Stillinger-Weber (force field) predicts that Cd2Hg2Te3S (P1) (remark: without LO-TO splitting) has a highest-frequency Γ mode without LO–TO splitting of 332 cm⁻¹.

DFT (r2SCAN) gives IrB (Cmcm) (+3% biaxial strain in the (010) plane, other dimensions held) a mean nearest-neighbour (NN) spacing of 2.115 Å, a shortest B nearest-neighbour distance of 2.115 Å and a maximum first-shell bond length around boron of 2.414 Å.

hybrid DFT (HSE06) predicts that CsCu2P (I4_1/amd) has a computed minimum direct band gap of 2.099 eV.

DFT (r2SCAN) gives Mn4Ta5W (P4/mmm) an a-axis length of 3.081 Å, a c lattice constant of 15.51 Å, a ρ of 14.76 g/cm3, a mean nearest-neighbour (NN) spacing of 2.664 Å, a shortest Mn nearest-neighbour distance of 2.652 Å and a maximum first-shell bond length around manganese of 2.660 Å.

optPBE-vdW gives AlCl6Ni (C2/m) (+1.5% biaxial strain in the (100) plane) an electronic density of states near the Fermi level (within about 0.4 eV) of 0.329 states/eV per atom, a spin polarisation in the vicinity of the Fermi level of 79.21 % and a max. atomic spin moment m_s of 0.675 μ_B.

TASK predicts that Ge3N8Si3 (C2) (on the lattice of Sn3Si3N8) has an effective mass of electrons of 0.28 mₑ.

HSE06+D3 predicts that C8H10N14O4 (P-1) (-2% biaxial strain in the (001) plane) has a computed minimum direct band gap of 3.346 eV.

DFT-LDA predicts that IrKSe2 (R-3m) (on the lattice of KIrS2) has a computed minimum direct band gap of 1.068 eV.

DFT (PBEsol) predicts that a sheet of AmOBr (+2.25% biaxial strain in its plane) (remark: doubtful) has a WF of 5.40 eV.

hybrid DFT (HSE06) predicts that AlCu3Nb (Cmcm) (+0.75% uniaxial strain along [001]) has an electronic density of states near the Fermi level (within about 0.2 eV) of 0.341 states/eV per atom.

PBEsol+DMFT predicts that NbPt7 (Fm-3m) has a maximum long-time d-shell magnetic moment in the paramagnetic phase of 0.090 μ_B, a largest instantaneous d-shell magnetic moment of 1.711 μ_B and a ratio of the quasiparticle effective mass to the band mass of 1.012.

PET-MAD-S 1.6 (machine-learned potential) predicts that AlInS2 (R-3m) has a Voigt–Reuss–Hill shear modulus of 29.13 GPa, an aggregate Young's modulus Y (VRH) of 76.11 GPa, a C11 of 124.4 GPa, a C12 of 38.49 GPa, a C13 of 37.32 GPa and a C33 of 114.5 GPa.

PET-OMAD-S (machine-learned potential) predicts that PtZn (Pmmn) (on the lattice of PtAg) has a compression modulus of 112 GPa.

MS-PBEl predicts that Ge3NiPt5 (Amm2) (remark: doubtful: it includes the strain energy of another functional's geometry) has an E_f of -0.40 eV atom⁻¹.

DFT (PBEsol) gives BiGaHf2Ni2 (P-4m2) (remark: without LO-TO splitting) a highest-frequency Γ mode without LO–TO splitting of 233 cm⁻¹.

PET-OMat-S (machine-learned potential) predicts that Al3In2P5 (R3m) has an E_f of -0.44 eV atom⁻¹.

MGGAC predicts that CSiTiW (R3m) (-2.4% biaxial strain in the (0001) plane) has a computed E_gap of 0.00 eV.

DFT (r2SCAN) predicts that KAlSe2 (I4/mcm) has an effective mass of electrons of 0.24 mₑ.

HISS gives LaNiSi (I4_1md) (on the lattice of SmNiSi) an electronic density of states near the Fermi level (within about 0.2 eV) of 0.478 states/eV per atom.

DFT (r2SCAN) predicts that CrMo2N5W2 (P3m1) (P3m1 order with 4% unlike pairs) has a volume of 9.8 Å³ per atom.

DFT (r2SCAN) gives BeCu2GeS4 (I-4) a computed E_gap of 1.29 eV.

DFT (PBEsol) gives Al3MnNi2Y3 (P-62m) an E_f of -0.44 eV atom⁻¹.

TM predicts that Y5Ti3N8 (I4/mmm) (C2/m order with 58% unlike pairs) (remark: doubtful: it includes the strain energy of another functional's geometry) has an E_f of -1.65 eV atom⁻¹.

GFN1-xTB (tight binding) gives SnPt3Se8 (P-3m1) (remark: doubtful: it relaxed to a cell whose proportions differ from the given one's by over 8%) a volume of 19.0 Å³ per atom.